Within r2SCAN, Mg on Al's site next to a vacancy of O in rhombohedral LaAlO3 (R-3c) (in its lowest form at each charge) (remark: rough, as the host's stress is far from linear; the supercell may bias an open shell's anisotropy; not checked against measurements) is found to have a P_min (q = 0), lowest principal value of the elastic dipole tensor P_ij (P > 0 for expansion) of 2.9 eV, an intermediate principal elastic dipole component, charge 0 (sign convention: positive = expansive) of 6.7 eV and a P_1 in the 0 charge state (elastic dipole principal values ordered P_1 ≥ P_2 ≥ P_3, positive for dilatation of the crystal) of 7.3 eV.

Ga on Hf's site next to a vacancy of O in HfZrO4 (Pc) (polar orthorhombic phase, Hf and Zr in alternate (001) planes, charge 0, spin 1/2, on the O site with 2 Hf and 1 Zr at a mean 2.11 Å, about C1 symmetry, nucleus: Zr with 6 O at 2.01 to 2.19 Å, 3.98 Å from the atom with the most spin) was studied in HSE06 (remark: this charge is never the stable one; the isotropic part is numerically unsure by about 3 MHz; the isotropic part lacks core polarization), where its ⁹¹Zr Fermi contact term A_iso equals -17.0 MHz.

Within binary-encounter-Bethe (BEB) theory on G0W0 levels//ωB97X-D3(BJ), gaseous ScCl2(OEt) (name: dichloro(ethoxo)scandium) (remark: not checked against measurements) is found to have an ionization rate constant K_iz for Maxwellian electrons at T_e = 2 eV of 3.3e-16 m³/s, an ionization rate constant K_iz for Maxwellian electrons at T_e = 3 eV of 3.2e-15 m³/s, an ionization rate constant K_iz for Maxwellian electrons at T_e = 5 eV of 2.3e-14 m³/s and an ionization rate constant K_iz for Maxwellian electrons at T_e = 10 eV of 1.2e-13 m³/s.

Within HISS, the (Sn_In + N_O) complex in IGZO (P2/m) (cation-ordered, In site with 6 O neighbours (mean 2.19 Å) and O site with 3 In + 1 Zn neighbours (mean 2.12 Å), moment 2 μB in charge state +2 and 1 μB in charge state +1, metastable configuration at charge +1) (remark: one charge is never the lowest (negative U); the pair isn't bound at some charges; such barriers missed their lab check, and real ones can be far lower) is found to have a Marcus barrier for electron capture in charge state +2 of 0.75 eV, a classical activation energy for hole capture at charge +1, from the CC diagram of 0.00 eV and a Marcus activation energy for hole capture by the defect in charge state +1 of 0.01 eV.